Calculated properties

Calculations on trigonal LaNa<sub>2</sub>O<sub>2</sub> (space group P-3m1, trigonal) with r2SCAN+rVV10 yield a bulk modulus of 38 GPa.
Calculations on Na3TaSeS3 (space group R3c) with r2SCAN+rVV10 (remark: without LO-TO splitting) yield a highest zone-center phonon of 443 cm⁻¹.
With HSE06 hybrid DFT, we obtain for tetragonal BeGa<sub>2</sub>N<sub>4</sub>Sn (space group I-42m, tetragonal) a theoretical least direct gap of 2.73 eV.
Calculations on trigonal B<sub>2</sub>MoS<sub>4</sub> (space group P3m1, trigonal) with MPB, on r2SCAN+rVV10 with the gap of HSE06 yield a least pitch of two waveguides at 1310 nm of 956 nm.
With r2SCAN meta-GGA, we obtain for the (001) surface plane of monoclinic As<sub>2</sub>I<sub>12</sub>Mg<sub>3</sub> (space group P2/m, monoclinic) an ionization energy of 6.36 eV.
Calculations on orthorhombic O<sub>6</sub>RbSbW (space group Ima2, orthorhombic) with HSE06 hybrid DFT yield a theoretical band gap of 4.41 eV.
Calculations on PbSn2PoTe2 (space group I4/mmm) (carriers: electrons) with HSE06 hybrid DFT yield a least vertical distance from the electrons' band to the next, near its edge, in HSE06 without spin-orbit coupling, up to 5 eV of 0.43 eV.
Calculations on rhombohedral Au<sub>3</sub>KSi<sub>2</sub>SnTe<sub>6</sub> (space group R3, rhombohedral) with Boltzmann equation in r2SCAN+rVV10 yield a mean width of the phonons, as a share of their frequency, at 300 K by the Boltzmann equation in r2SCAN of 36.13 %.
Calculations on tetragonal thallium metaphosphate (TlPO<sub>3</sub>) (space group P-42<sub>1</sub>c, tetragonal) with r2SCAN meta-GGA yield a shear modulus of 7 GPa and a Young's modulus of 20 GPa.
With r2SCAN meta-GGA, we obtain for Sc8MoB12O3 (space group P-3m1) (spin-orbit: if heavy) a phonon-limited resistivity at 300 K along the best direction in r2SCAN, with any correction for spin-orbit coupling of 37.53 μΩ cm, a ratio of the highest to the lowest resistivity by direction in r2SCAN, with any correction for spin-orbit coupling of 9.19, a phonon-limited resistivity at 77 K by Ziman's formula in r2SCAN, with any correction for spin-orbit coupling of 5.23 μΩ cm, a rise of the phonon-limited resistivity with temperature at 300 K of 0.448 % per K, a Drude lifetime of the electrons at 300 K in r2SCAN, with any correction for spin-orbit coupling of 11.3 fs and a plasma energy in r2SCAN, with any correction for spin-orbit coupling of 2.85 eV.
Calculations on orthorhombic Cr<sub>4</sub>Si<sub>5</sub>Ta<sub>2</sub> (space group Ibam, orthorhombic) with DFT (PBEsol) yield a rise of the highest Raman-active line for 1% of linear compression of 24.0 cm⁻¹.
Calculations on monoclinic CuO (space group C2/c) with HSE06 hybrid DFT yield a theoretical least direct gap of 2.82 eV, a density of 6.09 g/cm³ and an energy above competing phases of -164 meV/atom. As measured, it has a density of 6.5 g/cm³ (298 K).
Calculations on monoclinic CaCuO<sub>6</sub>Pt<sub>2</sub> (space group C2/m, monoclinic) with r2SCAN+U (remark: without scattering by spins) yield a lattice thermal conductivity along a at 300 K by the Boltzmann equation in r2SCAN+U of 16.99 W/(m K), a lattice thermal conductivity along b at 300 K by the Boltzmann equation in r2SCAN+U of 16.16 W/(m K), a lattice thermal conductivity along c at 300 K by the Boltzmann equation in r2SCAN+U of 6.54 W/(m K), a lattice thermal conductivity in its best direction at 300 K by the Boltzmann equation in r2SCAN+U of 17.00 W/(m K) and a mean lattice thermal conductivity with one isotope of each element at 300 K by the Boltzmann equation in r2SCAN+U of 12.91 W/(m K).
Calculations on pyrochlore lutetium stannate with a calculation of effective masses (r2SCAN on HSE06's structure, without spin-orbit coupling) yield a holes' distance to the next band at their edge of 0.00 eV.
With an optimally tuned hybrid with spin-orbit coupling, we obtain for Cu2AuTaTe4 (space group P-42m) a theoretical band gap of 1.43 eV.
Calculations on monoclinic Ca<sub>2</sub>Fe<sub>3</sub>O<sub>9</sub>Y (space group P2<sub>1</sub>/c, monoclinic) with r2SCAN+U yield a formation energy of -2.45 eV per atom.